Crystal & Space group & Case & Theory & Remark & Average volume per atom [Å3/atom] \\
\hline
Cs$_{2}$CuCl$_{3}$Br & I4mm, no. 107 & - & WC & - & 29 \\
La$_{3}$Fe$_{2}$Ge$_{2}$ & Immm, no. 71 & - & PET-OMat-S (machine-learned potential) & - & 24 \\
FeCu$_{2}$ & Fmmm, no. 69 & - & EAM (force field) & not the ground state & 12 \\
strontium hafnium selenide (SrHfSe$_{3}$) & I4/mcm, no. 140 & - & HSE06 & - & 27 \\
W2Se & C2/m & - & PBEsol & - & 18 \\
inverse Heusler Mn$_{2}$CoGe & F$\bar{4}$3m, no. 216 & -1.5% biaxial strain parallel to (001) & SevenNet-0 (machine-learned potential) & - & 12 \\
Mg4LaGa3 & P4/mmm & - & MS1 & - & 23 \\
ordered NiMoSi$_{1.5}$Ge$_{0.5}$ & P4mm, no. 99 & - & HSE06 & - & 13 \\
ordered Cd$_{0.4}$Zn$_{0.6}$S$_{0.6}$Se$_{0.4}$ & R3m, no. 160 & +0.8% [0001] uniaxial strain & PBEsol & - & 23 \\
BaSr2Ca3O6 & C2 & - & MACE-MPA-0 (machine-learned potential) & - & 20 \\
La6InPb2 & P-62m & - & PBEsol & - & 33 \\
Y$_{2}$TiMoCSi$_{2}$ & Cm, no. 8 & Cm ordered phase, 100% dissimilar pairs & r2SCAN & - & 18 \\